1. BaAu$_2$Ga$_6$ (P4/mmm, No. 123): r2SCAN D(E$_F$) with spin-orbit interaction 0.30 per eV per atom
2. SrLa$_3$Mn$_3$CrO$_{12}$ (R3, No. 146): r2SCAN+U magnetic moment at the Cr site -2.34 μB
3. Hf4ZrC4 (I4/m): r2SCAN R(450 nm) 41 %, R(550 nm) 47 %, R(633 nm) 49 %, R(650 nm) 49 %
4. Zn2SnS4 (I-42m): r2SCAN Bader partial charge averaged over Zn sites 0.96 e, Bader partial charge averaged over Sn sites 1.60 e, Bader partial charge averaged over S sites -0.88 e
5. rhombohedral Tl3U3TcS8 (R-3m, no. 166): r2SCAN+rVV10 mean atomic volume 26.2 Å³ per atom
6. MnCoB (Pnma): r2SCAN electronic density of states at the Fermi level N(E$_F$) 0.48 per eV per atom
7. La2CuSi (Amm2): r2SCAN slope of ln(magnetic moment) vs. ln(volume) 1.36, hydrostatic bulk modulus 51.3 GPa
8. MnGa$_4$O$_8$ (C2/m, No. 12): r2SCAN+U average spin moment m$_s$ per Mn site including the moments it induces 3 μB
9. Nd$_7$O$_5$(SeO$_3$)$_4$Cl$_3$ (P$\bar{1}$, No. 2): r2SCAN m* of holes at 8° from the normal to (100) 7.6 m₀, effective mass of holes at 18° to the ab-plane normal 14 m₀, hole mass m$_h$ at 19° off the b-axis 26 m₀
10. ZnMn$_2$O$_4$ (Cm, No. 8): r2SCAN+U shifted to the HSE06 gap RI (long-wavelength limit) 2.27, clamped-ion dielectric permittivity ε(∞) 5.17, refractive index at 589 nm 2.47, long-wavelength Δn 0.119, birefringence value (Δn) at λ = 589 nm 0.190, threshold energy for direct absorption of 1 per micrometer 2.32 eV [lab value: ZnMn2O4 (hetaerolite, I41/amd): refractive index = 2.34 (at 589 nm, in the basal plane)]
11. Fr$_3$RbS$_2$ (P$\bar{4}$m2, No. 115): HSE06 calculated energy gap 2.29 eV
12. Ta2O5 (P2/m): r2SCAN energy separation between the two highest valence bands 0.03 eV